binary-encounter-Bethe (BEB) theory on G0W0 levels//ωB97X-D3(BJ) run on gaseous SiMe(OH), name: hydroxo(methyl)silicon (remark: this method missed its lab check) finished: σ_max (total electron-impact ionization) = 8.77 Å²
r²SCAN on r²SCAN+rVV10 geometries run on clean Mo(110), surface Mo atom (bonded to H and 10 Mo, and to Al of the adsorbate; level with the adsorbate-free surface's top heavy atom) beside intact adsorbed AlHMe2, adsorbed at an areal density of 0.89/nm² (remark: partly dissociated, with a bond stretched by over 18%; at best metastable, as a reacted form is lower) finished: Q_Bader of Mo (ground state) = 0.09 e, Bader charge of Mo with the core hole (hole charge included) = -0.42 e
HSE06+D3(BJ) run on an O dangling bond (backed by one Si) near the interface of amorphous SiO2 on monolayer MoS2, 1.1 Å into the amorphous SiO2 from interface 2, total charge 0, reaction: O-H + H′2 → O-H′ + HH′ (remark: one path at one site in one model; this method missed its lab check) finished: Ea (forward) = 3.03 eV, ETS − EFS = 3.01 eV, EFS − EIS = 0.01 eV
RPBE run on InAs (F-43m), in compression along [110], other stresses relaxed (remark: not checked against measurements; in r2SCAN an instability sets in before the peak) finished: theoretical compressive strength at the first true-stress peak = 12.5 GPa, compressive strain (L0 − L)/L0 at the stress peak = 17 %
DFT (r2SCAN) run on N vacancy near the interface of Si3N4 on the polar faces of GaN, 3.7 Å from the N-face GaN (000-1) interface (interface 2) into the amorphous Si3N4, bonded to 3 Si, EF at the GaN VBM, N2-molecule reservoir (remark: one site in one model; includes a wider rearrangement of the stack; the carrier is trapped on other atoms nearby; not converged with the cell's size; not checked against measurements) finished: E^f (q = 0) = 1.79 eV
DFT (PBEsol) run on bare Ir(111), band of the rock of CH3 bonded to N (the 2nd highest in wavenumber of 3 such; one mode per cell) at the reacting site before the step SiMe3* → SiMe2* + Me* (earlier: SiMe3(NMe2) dissociates at its bond to NMe2), 1.0 nm² cell (remark: not checked against measurements) finished: out-of-plane IR intensity per cell = 0.0 km/mol
r²SCAN-D4//ωB97X-D3(BJ) run on the gas-phase dissociative ionization e⁻ + NbF4(NEtMe) → NbF4⁺ + NEtMe + 2 e⁻ (remark: not checked against measurements) finished: thermochemical threshold at 0 K = 11.07 eV
G0W0@ωB97X-D3(BJ)//ωB97X-D3(BJ) run on gaseous HfCpMe, name: (cyclopentadienyl)(methyl)hafnium (remark: not checked against measurements; spin-contaminated) finished: binding energy of occupied level 7, counted from the highest, with levels of like energy grouped = 17.8 eV, binding energy of occupied level 8, counted from the highest, with levels of like energy grouped = 18.2 eV, binding energy of occupied level 9, counted from the highest, with levels of like energy grouped = 20.8 eV, binding energy of occupied level 10, counted from the highest, with levels of like energy grouped = 22.7 eV, binding energy of occupied level 11, counted from the highest, with levels of like energy grouped = 27.1 eV